formula, theory, remark, shortest Hf–N bond length between adsorbate and surface [Å], minimum Hf(ads)-Hf(surf) bond distance [Å], shortest N–Hf bond length between adsorbate and surface [Å], Hf-N bond length of the adsorbed species [Å]
HfN adsorbed on Hf/N-terminated HfN(100), rev-vdW-DF2, the program warned about an electronic state, 2.12, 2.98, 2.00, 1.87